Computed values

We ran derived from HSE06, and from the study of doping limits (r2SCAN, against HSE06's band edges) on Zn8P2SeS3Br2 (space group P-4) and found that its Fermi energy range ΔEF between the two doping limits is 0.54 eV.

We ran r2SCAN+rVV10 on Li6MgTe4 (space group R-3m) and found that its bulk modulus B is 32 GPa.

When a C4N4S3(110) slab (space group Pbcn) is calculated with r2SCAN+rVV10, the ionisation energy is 6.57 eV.

When Cu2NiMn3O8 (space group P4332) is calculated with r2SCAN+U, the formation enthalpy is -1.55 eV atom⁻¹.

We ran r2SCAN+U on V7(BO3)8 (space group R-3) and found that its atomic volume is 9.2 Å³ per atom.

When NbO(PO4) (space group P4/n) is calculated with r2SCAN, the r2SCAN high-frequency relative permittivity is 3.90.

When TiIr (space group Cmmm) (slab: large) is calculated with r2SCAN, the adsorption energy E_ads of F at the r2SCAN level is -1.82 eV.

We ran HSE06 on RbZn2VMoO8 (space group P-1) and found that its theoretical energy band gap is 4.59 eV.

In the lab, GeS (amorphous) shows a density of 3.31 g/cm³ (freshly precipitated powder). We ran r2SCAN+D4 on germanium monosulfide (space group P2_1/m) and found that its calculated density is 4.05 g/cc and its energy relative to competing phases is 35 meV per atom.

We ran r2SCAN on a La6TaN8(100) slab (space group Fm-3m) and found that its surface energy is 0.62 J/m^2.

We ran r2SCAN on WMo2C2O2 (space group R-3m) and found that its formation enthalpy is -0.73 eV atom⁻¹.

When La12OCl34 (space group Pm) is calculated with r2SCAN, the modulus of rigidity is 16 GPa and the modulus of elasticity is 41 GPa.